DFT results

CsRbAu$_2$(110) (space group Amm2, No. 38), 12.1-Å-thick slab | PBEsol | surface energy per unit area: 0.20 J m⁻²
YAsTe(001) (space group Pnma, No. 62), 6.0-Å-thick slab | PBEsol | surface energy per unit area: 1.10 J m⁻²